With MACE-MPA-0 (machine-learned potential), we obtain for the (010) surface plane of Au2S3 (space group Fdd2) (3.5 Å film) a surface energy σ of 0.1 J/m2.
With r²SCAN, we obtain for the (100) surface plane of TiFeB2 (space group Pmn21) (9.1 Å film) (remark: not the ground state; doubtful: it includes the strain energy of another functional's geometry) a surface energy σ of 3.4 J/m2.
With PBEsol, we obtain for the (0001) surface of CdIn3 (space group P63/mmc) (10.8 Å film) a surface energy σ of 0.4 J/m2.
With SevenNet-l3i5 (machine-learned potential), we obtain for the (10-10) surface plane of Zr2TiN3 (space group P-3m1) (5.5 Å film) a surface energy σ of 2.1 J/m2.
Calculations on the (110) surface of MgO (space group Fm-3m) (22.3 Å film) with PBEsol yield a surface energy σ of 2.3 J/m2. Experiment gives MgO (Fm-3m) a mean surface energy of 1 J/m² (298 K, in vacuum).
Calculations on the (010) surface plane of YScIn2N4 (space group C2/m) (8.4 Å film) with PET-OMAD-S (machine-learned potential) yield a surface energy σ of 2.1 J/m2.
With PET-MAD-S 1.6 (machine-learned potential), we obtain for the (11-20) surface plane of PbSnSSe (space group R3m) (8.4 Å film) a surface energy σ of 0.2 J/m2.
Calculations on the (110) surface plane of rock salt PbSe (11.0 Å film) with WC (remark: doubtful: it includes the strain energy of another functional's geometry) yield a surface energy σ of 0.5 J/m2.
Calculations on the (10-10) surface plane of hexagonal FeGe (15.6 Å film) with PBEsol yield a surface energy σ of 1.7 J/m2.
Calculations on the (010) surface plane of BeCd2SSe2 (space group Imm2) (12.3 Å film) with PET-OMat-S (machine-learned potential) yield a surface energy σ of 0.3 J/m2.
Calculations on the (11-20) surface plane of LaCuNCl (space group R3m) (8.0 Å film) with PBE yield a surface energy σ of 0.5 J/m2.
With PBE, we obtain for the (100) surface plane of Bi2OSe2 (space group P4/nmm) (6.1 Å film) (remark: doubtful: it includes the strain energy of another functional's geometry) a surface energy σ of 0.5 J/m2.
With Stillinger-Weber (force field), we obtain for the (11-20) surface plane of ordered Hg0.5Zn0.5S (space group R3m) (8.1 Å film) a surface energy σ of 0.9 J/m2.
With PET-MAD-S 1.6 (machine-learned potential), we obtain for the (11-20) surface of RuCuAl4 (space group R-3m) (4.1 Å film) a surface energy σ of 1.5 J/m2.
Calculations on the (100) surface of ε-Ti2N (space group P42/mnm) (9.9 Å film) with PET-MAD-S 1.6 (machine-learned potential) yield a surface energy σ of 2.9 J/m2.
Calculations on the (110) surface plane of Li4SrN2 (space group I41/amd) (5.3 Å film) with PBEsol yield a surface energy σ of 1.2 J/m2.